Task: estimate the HSE result for a Si dangling bond (backed by three O) with added H near the interface of SiO2 on Si(001) under 1.5% biaxial compression (3.3 Å into the amorphous SiO2 from interface 2) (remark: one site in one model; shallow levels aren't counted; a lower structure may be missing).
Answer: q for all EF within the Si band gap 0.00 e